Calculated properties

Q: What does LDA + Kubo-Greenwood on PBEsol geometries give for H atoms randomly occupying interstitial sites in NiSi (space group Pnma) (6.2 per 100 lattice sites, atoms at rest, averaged over directions) (remark: not checked against measurements; the extrapolation to zero broadening is over 20% unsure; may be somewhat high, as the method gives the perfect crystal a resistivity too)?
A: The residual electrical resistivity is 4.4 μΩ·cm and the specific residual resistivity of the defects ρ_0/c is 0.70 μΩ cm per % of sites.

Q: What does PBE0-D3(BJ)//ωB97X-D3(BJ) give for dissociative electron ionisation of an isolated BOF molecule giving neutral BO, F⁺ and 2 outgoing electrons (remark: not checked against measurements)?
A: The reaction threshold energy from thermochemistry at 0 K is 24.23 eV.

Q: What does ωB97M-V/SMD//B3LYP-D4 give for the Si–N bond-breaking reaction between HF₂⁻ and a cluster mimicking silicon nitride (SiF₃-NHSiH₃) under aqueous conditions (3 further explicit waters, etchant at 1 mol/L, associative path) (remark: this method missed its lab check; the vibrations don't confirm a saddle)?
A: The electronic energy of TS1 (Si–F bond formation) relative to the isolated reactants is -32.6 kJ mol⁻¹.

Task: estimate the RPBE//rev-vdW-DF2 result for dissociation of adsorbed NHNH into 2 adsorbed NH on Ni(111) (remark: not checked against measurements).
Answer: reaction energy at infinite separation of the adsorbed species -1.73 eV

Task: estimate the r²SCAN-D4//ωB97X-D3(BJ) result for the gas-phase dissociation CoCl2(NCMe) → CoCl(NCMe) + Cl (NCMe: acetonitrile) (remark: not checked against measurements).
Answer: BDE at 0 K 3.43 eV

Q: What does rev-vdW-DF2//r²SCAN+rVV10 give for the reaction Hf* + 4 F* + 2 Sn(acac)2(g) → HfF2(acac)2(g) + 2 SnF(acac)(g) at the added Hf atom (originally bonded to 6 F) on HfF₄(100) with an extra HfF₄ formula unit (1.52 nm² cell) (remark: r2SCAN+rVV10 missed its lab check on which materials etch)?
A: The net reaction energy per atom removed is 0.51 eV.

Task: estimate the G0W0 from r²SCAN + r²SCAN+rVV10 relaxation energies result for Cr replacing Mo in 2H-MoSe₂ (remark: a lower state may be missing; less sure for a partly filled d or f shell; not converged with the cell's size; not checked against measurements).
Answer: charge-state transition level (1−/0) referenced to the VBM 1.17 eV

Q: What does rev-vdW-DF2 give for the reaction Ti(NH3)Cp2* → TiCp2* + NH3* on N/Ti-terminated TiN(100) (remark: this method missed its lab check; the barrier may be far too high, as the path may not begin at the reactant's lowest pose)?
A: The activation barrier relative to the adsorbed reactant is 0.82 eV.